* fully OH-capped 4H-SiC(0001) surface, one OH per topmost Si, ordered monolayer of the aminosilane C12H29NSi (O-H* + R-SiMe2(NMe2) → O-SiMe2R* + HNMe2, R = octyl), molecular coverage 3.05 nm⁻², 1 per periodic cell: rev-vdW-DF2 (remark: this kind of calculation missed its lab check; on the hexagonally stacked one of this polytype's two terraces; such changes were mostly too negative; the uncoated slab has two close forms, which differ in work function) change in work function on coating (the step in the vacuum level, with no band bending) -0.08 eV
* Sn(OH)₃–OSn(OH)₃ + H2O (aqueous Sn–O cleavage assisted by NH₃, SnO₂ cluster model), hydrolysis reaction, 3 additional explicit waters, etchant concentration 1 mol/L: ωB97M-V/SMD//B3LYP-D4 (remark: this method missed its lab check; includes the metal's uptake of water; the metal may hold too few waters; forms with a further bridge, which can be much lower, were left out) electronic energy of the reactant complex relative to the separated reactants -219.1 kJ/mol, electronic energy of the transition state relative to the separated reactants (Sn-O breaks) -168.7 kJ/mol
* amorphous aluminum tin zinc oxide (Al:Sn:Zn = 1:2:4 in atomic ratio) with interstitial hydrogen: HISS (remark: a learned potential made the glass; not checked against measurements; in r2SCAN it would probably ionise first at some sites) standard deviation over sites of the lowest single-hop barrier (charge -1, H moves among the metals) 0.52 eV
* conversion of adsorbed Rh(cod) into adsorbed Rh(cyclo[CH₂CH₂CHCHCH₂CHCHCH]) and adsorbed H on Rh(100), cod: 1,5-cyclooctadiene: rev-vdW-DF2 (remark: this method missed its lab check) activation barrier from the adsorbed reactant 0.84 eV
* solid Pt(C8H8F6NO2)2 (C8H8F6NO2 has SMILES COCCN=C(C=C([O-])C(F)(F)F)C(F)(F)F), molecular crystal, P1̄, Z = 2 per primitive cell, hypothetical packing taken from the Pd analogue, ordered model of a disordered structure: r2SCAN+rVV10//rev-vdW-DF2 (remark: the same calculation in rev-vdW-DF2 missed its lab check on differences between like compounds; melting and decomposition are ignored) log10 of the vapor pressure in Pa (25 °C) -9.0, log10 of the vapor pressure in Pa (75 °C) -4.9, log10 of the vapor pressure in Pa (125 °C) -1.9, log10 of the vapor pressure in Pa (175 °C) 0.5, sublimation temperature at a vapor pressure of 1 Torr 491 K
* amorphous La2O3, reaction La-O + H2 → La-H + H-O of one molecule with one La-O bond, at one 2.41 Å bond picked as typical, with the attacked La bonded to 7 O, and the leaving O to 3 La at angles of 104° and 122° to the bond: rev-vdW-DF2 on r2SCAN+rVV10 geometries (remark: barely checked against measurements; a learned potential made the glass; other bonds change too; probably about 0.2 eV too low, to judge by coupled cluster on molecules; the search is unsure in glasses with a metal; the attacked bond doesn't fully break; includes a lasting rearrangement of the glass; the product is barely a minimum) transition-state energy (relative to the free gas and the empty glass) 1.04 eV
* β-Si₃N₄(0001) with NH₂ and NH coverages of 6.0 and 6.0 nm⁻², band of the Si-N stretch of NH2 bonded to Hf and Si (4 modes per cell) at the reacting site before the step N-HfCl(NH2)2* + NH3 → N-Hf(NH2)3* + HCl (earlier: HfCl4 binds at N-H and loses Cl as HCl, then NH3 replaces the grafted group's Cl with NH2, releasing HCl (twice)), 1.5 nm² supercell: r2SCAN+rVV10 (remark: such values missed their lab check in r2SCAN+rVV10; less sure, as it couples to atoms that were held) harmonic wavenumber of the band's lowest mode 770 cm-1, harmonic wavenumber of the band's highest mode 839 cm-1, harmonic wavenumber (as seen by a field normal to the surface) 816 cm-1, harmonic wavenumber (as seen by a field parallel to the surface) 806 cm-1
* Ru(101̄0) with 6.5×10¹⁴ cm⁻² Cl adsorbed on the terrace, etch step *RuCl3 + *Cl → RuCl4(g) (the Ru is an adatom, and takes Cl from the terrace), surface unit cell of 0.92 nm²: rev-vdW-DF2//r2SCAN+rVV10 (remark: not checked against measurements; its electronic state is in doubt; r2SCAN+rVV10's magnetism here may be an artefact) reaction energy (to the adsorbed products, before desorption) 0.11 eV
* cubic boron arsenide (F4̄3m), germanium at the boron position (Ge_{B}), net spin moment: 0 μB for charge +1, 1 μB for charge 0: DD-r2SCAN (remark: such values missed their lab check) emission width at 0 K (hole capture at charge 0) 0.07 eV
* ordered Hf₀.₅Zr₀.₅O₂ (Pc), scandium at the hafnium position next to an oxygen monovacancy (Sc_{Hf}–V_{O}), alloy with ordered site occupancies, energetically preferred defect structure taken separately for each charge: r2SCAN (remark: not checked against measurements) relaxation volume (charge 0) -0.3 Å³
* clean m-HfO₂(001), etch step *HfBr2 + HBr(g) → *HfBr2-Br + H (on 1 O), where Br is shared with Hf (HBr splitting its H-Br bond; once the site has reacted with 2 HBr), surface unit cell of 1.06 nm²: rev-vdW-DF2//r2SCAN+rVV10 (remark: not checked against measurements; the surface is metastable, as it has a lower form) activation barrier (from the adsorbed state) 0.06 eV, transition-state energy (relative to the separated reactants) -0.20 eV, overall barrier (largest rise from any state to a later one) 0.06 eV
* molecule of O₂ occupying an interstice in an amorphous oxide of In and Zn in the atomic ratio 1:1, site bordering a void, where at charge 0 it is a triplet O₂ molecule bonded to In (O–In 2.58 Å) and to Zn (O–Zn 2.19 Å): DD-PBE0 (remark: a learned potential made the glass; not checked against measurements, and a related check on crystals missed; one site in one model; includes a lasting rearrangement of the glass) transition level below conduction band (-1/-2) 0.32 eV
* glassy GeSe, reaction Ge-Se + NH3 → Ge-NH2 + H-Se of one molecule with one Ge-Se bond, avg. over 3 typical bond sites: PBE0-D3(BJ) on r2SCAN+rVV10 geometries (remark: the same calculation in r2SCAN+rVV10 missed its lab check on reaction energies; a learned potential made the glass; many such bonds gave no path; at some sites the attacked bond doesn't fully break) reaction energy (from the free gas and the empty glass, negative if favourable) 1.25 eV
* rhombohedral molybdenum disulphide, iodine at the sulfur position (I_{S}), 3a site, CN = 3 (Mo), d_avg = 2.40 Å: r2SCAN+rVV10 Bader charge of the I atom (defect charge +1) -0.06 e, Bader charge of the I atom (defect charge 0) -0.12 e, Bader charge of the I atom (defect charge -1) -0.18 e
* Cu substituting for Rh at the coincidence interface of RhAl(110) with O-terminated α-quartz SiO2(0001), substituting on the most compressed Rh site, one solute atom per 1.25 nm², matched at 10:6 surface cells, rotated by 0°, SiO2 strained by 0.9% and -1.1%: r2SCAN (remark: not checked against measurements; an idealized interface, with no sites tried inside the SiO2; the partner has distorted) segregation energy from a substitutional site in bulk RhAl (negative if bound) -0.53 eV
* a-In–Ga–Zn–O with cation ratio In:Ga:Zn = 2:1:3, In atom (bonded to 6 O; to 5 O without the defect; 3.64 Å from the defect) at interstitial H (charge -1; as H on metal; nearest metals Zn at 1.7 Å, Zn at 1.9 Å, Zn at 2.5 Å, Zn at 2.8 Å and Zn at 3.1 Å): r2SCAN (remark: not checked against measurements; a learned potential made the glass; usually not the lowest form at this charge; includes a lasting rearrangement of the glass; without the cell's charged background, about 0.2 eV higher per unit of positive charge; with the core hole its sign may differ) initial-state In 1s binding-energy shift (relative to its element's mean in the defect-free film) -0.21 eV, initial-state In 1s binding-energy shift (relative to the same atom without the defect) -0.11 eV
* Ge diffusion in Cu (bulk): PBEsol (remark: the same calculation in r2SCAN missed its lab check) activation energy including any defect formation 1.88 eV
* cubic Y2O3 (Ia-3), Ca on Y's site next to F on O's site, charge -1, spin 1/2, on the Y site with 6 O at a mean 2.28 Å, about C1 symmetry, nucleus: F with 1 Ca at 2.30 Å and 3 Y at 2.34 to 2.42 Å, part of the defect, 2.34 Å from the atom with the most spin: HSE06 (remark: in a test radical the isotropic part was over 25% off the all-electron value) isotropic ¹⁹F hyperfine coupling a 205 MHz, axial ¹⁹F hyperfine coupling b (A∥ = a + 2b) 30.4 MHz
* oxygen vacancy near the GeO₂/Ge(111) interface, at a depth of 0.6 Å in amorphous GeO₂ from interface 1, 2-fold coordinated by Ge: HSE06 (remark: one site in one model) net spin moment (charge state -2) 0.00 μB, shortest distance across the vacancy, Ge-Ge (charge state -2) 2.69 Å
* amorphous ternary oxide containing gallium and zinc in a mole ratio of 2 to 1, O atom (bonded to 3 Ga; 3.35 Å from the defect) at an O vacancy (charge +2; the missing O was bonded to 2 Ga and 1 Zn; nearest metals Zn at 2.4 Å, Ga at 2.5 Å, Ga at 2.8 Å, Ga at 2.9 Å and Zn at 3.3 Å): r2SCAN (remark: such values missed their lab check; a learned potential made the glass) quadrupole coupling C_Q of ¹⁷O 5.36 MHz, field-gradient asymmetry η 0.27
* niobium arsenide (NbAs) (I4₁md), unsupported (100) film with a thickness of 0.69 nm, made, thickness: 4 atomic layers, top-side adsorbate: ordered O at 2.4 atoms/nm², temperature: 300 K, transport direction: [001]: PBEsol + non-self-consistent spin-orbit coupling on rescaled r2SCAN geometries (remark: not checked against measurements; a slightly lower magnetic state may exist) ballistic conductance per width 1.40 G₀/nm, ballistic conductance per cross-sectional area 0.158 ×10¹⁵ S/m², ratio to the bulk's ballistic conductance per area 7.85, ratio to the bulk's conductivity (at the same constant relaxation time) 6.10
* alpha-cristobalite SiO₂ (101) surface carrying 4.9 × 10¹⁴ single silanols/cm², band of the O-H stretch of OH bonded to Hf (one mode per cell) at the reacting site after the step O-HfI3* + H2O → O-HfI2(OH)* + HI (earlier: HfI4 binds at O-H and loses I as HI), 1.6 nm² supercell: rev-vdW-DF2 (remark: the product may have lower forms) mean length of the stretching bonds 0.972 Å
* H/ZnO(101̄0) (wurtzite, 4.5 H nm⁻² on the clean surface), surface unit cell of 1.34 nm²: RPBE//r2SCAN+rVV10 shift of the vacuum level from the unmodified surface (against the potential deep in the slab) 0.35 eV
* gas-phase protonolysis TS for Ti(OH)₃Br + H₂O → Ti(OH)₄ + HBr, singlet PES: ωB97X-D3(BJ) magnitude of the imaginary frequency 476 cm-1, total Hirshfeld charge on the first reactant's atoms -0.03 e
* germanium (Ge), bismuth at a substitutional site next to carbon at a substitutional site (Bi_{Ge}–C_{Ge}), at the experimental lattice parameters, charge state +1, C_3v symmetry: PBEsol mean distance from C to 3 Ge neighbours (for the defect's C, 64-site cell, one k-point) 2.069 Å
* Cl/Si(111) at a coverage of one Cl on every top-layer Si atom, etch step (*Si)3SiCl + NH3(g) → (*Si)3Si(NH2) + HCl(g) (NH3 replacing Cl), 1.15 nm² supercell: r2SCAN+rVV10 (remark: not checked against measurements) adsorption energy before reaction (negative if bound) -0.13 eV, reaction energy (from the separated reactants to the separated products) 0.39 eV, reaction energy (from the separated reactants to the adsorbed products, before desorption) 0.12 eV, desorption energy of the gaseous product 0.27 eV
* bixbyite indium(III) oxide (Ia3̄), bismuth at the indium position (Bi_{In}), In(C2) site, q = +2, without phonon-carrier scattering, n_def = 1e20 cm⁻³, T = 300 K, RTA: HSE06 (partly with r2SCAN force constants) + T-matrix and Boltzmann transport (remark: the same calculation in r2SCAN missed its lab check on dopants that give free carriers; the defect's scattering is probably a little low) phonon frequency (below which 50% of the heat is carried) 1.4 THz, phonon mean free path (below which 50% of the heat is carried) 120 nm
* interstitial N near the interface of HfO2/SiO2 on Si(001) (model 2), 0.3 Å into the amorphous SiO2 from interface 3, the second interface of SiO2 with HfO2, bonded to 1 Hf + 1 O + 1 Si at charge 0, bonded to 1 O + 2 Si at charge -1, Fermi level at the VBM of Si, against N2 molecules: HSE06 (remark: one site in one model; not checked against measurements) formation energy (charge 0) 3.36 eV
* β-gallium(III) oxide (C2/m), bromine at the oxygen position (Br_{O}), charge +2, spin 1/2, on the O site with 3 Ga at a mean 1.91 Å, about C1 symmetry, nucleus: Ga with 5 O at 1.90 to 2.07 Å and 1 Br at 2.49 Å, 3.83 Å from the atom with the most spin: PBEsol on HSE06 geometries (remark: this charge is never the stable one) quadrupole coupling eQVzz/h of ⁶⁹Ga -8.75 MHz, net spin on the atom (in its Voronoi cell) 0.000 electrons
* pristine TiN (100) facet, N atom (in C2H6N; bonded to 2 C, and to Ti of the surface) of the adsorbed product of the step W(NtBu)2(NMe2)2 → W(NtBu)2(NMe2)* + NMe2*, adsorbate coverage of 0.86 per nm²: PBEsol ΔSCF on r2SCAN+rVV10 geometries (remark: not checked against measurements; the product may have lower forms) core-level N 1s binding-energy shift (relative to N bonded to 2 C and W in gaseous W(NtBu)2(NMe2)2, after adding the adsorbate-free surface's work function) -2.63 eV
* an N dangling bond (backed by two Si) near the interface of Si3N4 on Si(001), 3.0 Å into the amorphous Si3N4 from interface 1, total charge 0, reaction: N-H + H′2 → N-H′ + HH′: r2SCAN+rVV10 (remark: one path at one site in one model; not checked against measurements) forward barrier 2.00 eV
* amorphous ternary oxide containing indium and gallium in a mole ratio of 1 to 5, Ga atom (bonded to 4 O; 3.77 Å from the defect) at interstitial H (charge +1; as a hydroxyl; nearest metals Ga at 2.3 Å, Ga at 2.5 Å, In at 2.5 Å, Ga at 2.6 Å and Ga at 3.0 Å): LAK on r2SCAN geometries (remark: such values missed their lab check; a learned potential made the glass) quadrupole coupling C_Q of ⁷¹Ga -18.0 MHz